Compound	Space group	System	Theory	Result
Ni3Au	I4/mmm	-	LDA	density of states within about 0.4 eV of the Fermi level 1.564 states/eV per atom; spin polarisation near the Fermi level -51.05 %; largest spin moment on one atom 0.479 μB
SmAuBi2 intermetallic	P4/nmm	-	PBEsol	density of states within about 0.2 eV of the Fermi level 2.471 states/eV per atom; spin polarisation near the Fermi level 77.65 %; largest spin moment on one atom 5.425 μB
KSrBi intermetallic	-	(10-10) slab, thickness t ≈ 10 Å	r2SCAN	work function 3.5 eV
yttrium aluminum carbide Y6Al2C	Fm-3m	-	HISS	density of states within about 0.2 eV of the Fermi level 0.655 states/eV per atom